DFT results

[HSE] extra F atom at an interstitial site in an Ru(0001)/a-Al2O3/Ru(0001) sandwich, 8.2 Å from the outermost electrode plane at interface 1, in a-Al2O3, 10.5×10¹³ cm⁻² (remark: one site in one model; run without spin): charge state at the electrode's Fermi level = -1 e, number of Bader electrons that the electrode gains from the defect = -0.29, length of the F atom's shortest bond, to Al = 1.790 Å, Bader charge of the F atom = -0.93 e
[rev-vdW-DF2] uncovered (111) face of rhodium, band of the antisymmetric N-C stretch of CH3 bonded to N (mixed with the rock of CH3 bonded to N; the higher in wavenumber of 2 such; one mode per cell) at the reacting site after the step SiMe3(NMe2) → SiMe3* + NMe2*, cell area 1.0 nm² (remark: not checked against measurements; the product may have lower forms): infrared intensity (per cell, field normal to the surface) = 0.0 km/mol
[r²SCAN ΔSCF on r²SCAN+rVV10 geometries] a-SiO2 (4.1 F/nm²), C atom (bonded to 3 H and C; one of 6 alike) of intact adsorbed Mo(NtBu)2(NMe2)2, at a coverage of 0.69/nm² (remark: not checked against measurements; one small patch, and a learned potential made the glass; the surface is metastable, as it has a lower form): core-level C 1s binding-energy shift (relative to C bonded to 3 H and C in gaseous Mo(NtBu)2(NMe2)2) = 0.77 eV, initial-state part of the C 1s shift (relative to C bonded to 3 H and C in gaseous Mo(NtBu)2(NMe2)2) = 1.23 eV, final-state (screening) part of the C 1s shift (relative to C bonded to 3 H and C in gaseous Mo(NtBu)2(NMe2)2) = -0.46 eV
[r²SCAN + T-matrix] 4H-CSi, Pd_C defect, polytype: 4H, site: C (hexagonal), charge: +2 e (remark: not checked against measurements; the defect's scattering is probably a little low; a charged defect's resonance can depend on the cell's size): lowest resonant phonon-scattering frequency (sharp or broad, from the scattering phase shifts) = 2.2 THz
[HSE06 on r²SCAN geometries] amorphous Ga-Zn mixed oxide with a molar Ga-to-Zn ratio of 1:1, O atom (bonded to 2 Ga and 1 Zn; 1.71 Å from the defect) at interstitial H (charge -1; as a hydroxyl; nearest metals Zn at 2.4 Å, Ga at 2.5 Å, Ga at 2.6 Å, Zn at 2.7 Å and Ga at 3.0 Å) (remark: such values missed their lab check; a learned potential made the glass; metals trap two of the electrons; includes a lasting rearrangement of the glass): quadrupole coupling C_Q of ¹⁷O = 4.00 MHz
[optB88-vdW//rev-vdW-DF2] elementary step Cu(acac)2(ads) → Cu(CH3C(O)CHC(CH2)O)(acac)(ads) + H(ads) on the Al-terminated (001) surface of θ-CuAl2 precovered with 1.6 CH3CH(CH2)CH3 per nm², 1.83 nm² cell, acac: acetylacetonate (remark: the same calculation in rev-vdW-DF2 missed its lab check on clean surfaces' barriers; the surface itself rearranges; counts from the reactant's rearranged layer): energy of the transition state relative to the gas-phase reactant = -4.40 eV
[HISS + one-dimensional multiphonon theory with HSE06 coupling] α-GaN, B_Ga–As_N center, net magnetization 1 μB (q = +1), 0 μB (q = 0) (remark: from an extrapolated curve; near or past the s-wave limit, so it only shows fast capture; such values missed their lab check badly, and real capture can be far faster): direct multiphonon capture cross-section at 300 K (hole capture at charge 0) = 6.7e-14 cm²
[DD-RSH-CAM] zincblende SZn, In_Zn defect (remark: a lower state may be missing; a charge may not be stable; this method missed its lab check on levels): emission width at 300 K (hole capture at charge 0) = 0.55 eV
[RPBE on r²SCAN geometries] TaC in Fm-3m, Na migration by the interstitial mechanism (remark: not checked against measurements): migration barrier (in all three dimensions) = 0.84 eV, solution energy at the highest saddle (against bulk Na) = 12.06 eV
[r²SCAN on r²SCAN+rVV10 geometries] uncovered (110) face of molybdenum, intact adsorbed CH3, at a coverage of 0.89/nm²: work function with the adsorbate = 4.35 eV
[BEEF-vdW on rev-vdW-DF2 geometries] clean Ti(0001) single-crystal surface, ordered monolayer of the carboxylic acid C5H10O2 (R-COOH → RCOO* + ½ H2, R = butyl), packing density 3.85 molecules/nm², 2 per supercell (remark: not checked against measurements; r2SCAN+rVV10's magnetism here may be an artefact; a carboxylate has bent over, and binds through its carbon too; without spin, though the layer may be magnetic): reaction energy per molecule (from the uncoated surface and the gas, negative if favourable) = -4.59 eV
[r²SCAN] HfZrO4 in Pc, Ga on Hf's site next to Ta on Hf's site, polar orthorhombic phase, Hf and Zr in alternate (001) planes, charge -2 (remark: such values missed their lab check): initial-state O 1s binding-energy shift from the perfect crystal (one atom 1.3 Å from the defect's centre) = -0.20 eV, initial-state O 1s binding-energy shift from the perfect crystal (one atom 1.6 Å from the defect's centre) = -0.53 eV, initial-state O 1s binding-energy shift from the perfect crystal (one atom 2.3 Å from the defect's centre) = -0.39 eV, initial-state O 1s binding-energy shift from the perfect crystal (one atom 2.7 Å from the defect's centre) = -0.32 eV, initial-state O 1s binding-energy shift from the perfect crystal (one atom 2.9 Å from the defect's centre, the lower in value of 2 sorts there) = -0.37 eV, initial-state O 1s binding-energy shift from the perfect crystal (one atom 2.9 Å from the defect's centre, the higher in value of 2 sorts there) = -0.04 eV